Computed values

| Crystal | Space group | Method | E_f [eV/atom] |
|---|---|---|---|
| Pd3Cd2 | I4/mmm | r²SCAN | -0.39 |
| hexagonal HfAuZn | P-6m2, hexagonal | r²SCAN | -0.42 |
| rhombohedral ordered In₀.₇₅Ga₀.₂₅As₀.₂₅Sb₀.₇₅ | R3m, rhombohedral | PET-OMat-S (machine-learned potential) | -0.13 |
| cubic PbZn₃Te₄ | P-43m, cubic | mBEEF | -0.36 |